Simulation summary

| compound | case | method | remark | 150 °C rate constant for desorption as the intact molecule, as log10(k/s⁻¹) |
|---|---|---|---|---|
| methylated a-SiO₂ representing SiOCH, with surface densities of 2.8 nm⁻² for Si-CH₃ and 1.4 nm⁻² for OH | isopropoxodimethylaluminium adsorbed, 1.45 nm² supercell | transition-state theory on rev-vdW-DF2//r2SCAN+rVV10 | not checked against measurements; one patch of a glass that a learned potential made; the slab may have a lower form | 11.6 |